Within PBE, YNbO4 (I-4m2) (remark: doubtful: it includes the strain energy of another functional's geometry) is found to have a formation energy per atom of -3.05 eV/atom.
BaBrP (Cc) was studied in WC (remark: doubtful: it includes the strain energy of another functional's geometry), where its formation energy per atom equals -1.09 eV/atom.
Within r2SCAN, AgIn2NaSe4 (Pc) (2/2 superlattice) is found to have a formation energy per atom of -0.76 eV/atom.
Ge4PdPt3 (Pm) was studied in PBEsol, where its formation energy per atom equals -0.52 eV/atom.
LaYNi2C4 (Pmm2) (2 + 2 superlattice) was studied in PBE, where its formation energy per atom equals -0.35 eV/atom.
A sheet of InTe was studied in optB86b-vdW (remark: doubtful: it includes the strain energy of another functional's geometry), where its formation energy per atom equals -0.21 eV/atom.
Within MACE-MPA-0 (machine-learned potential), CoFe2MnNi2Pd2 (Pmmm) (1/1 superlattice) is found to have a formation energy per atom of -0.02 eV/atom.
Within PBE, BInN2 (P3m1) (remark: doubtful: it includes the strain energy of another functional's geometry) is found to have a formation energy per atom of 0.21 eV/atom.
GePt2Ru2Si3 (Pm) was studied in MACE-MPA-0 (machine-learned potential), where its formation energy per atom equals -0.59 eV/atom.
Within r2SCAN, Be2Ge2NbY (P-3m1) is found to have a formation energy per atom of -0.54 eV/atom.
B2FeNi (Amm2) was studied in PBE (remark: doubtful: it includes the strain energy of another functional's geometry), where its formation energy per atom equals -0.28 eV/atom.
Within PET-OMAD-S+D3(BJ) (machine-learned potential), Mo2S4Se3TeW2 (Pm) (2/2 superlattice) is found to have a formation energy per atom of -0.77 eV/atom.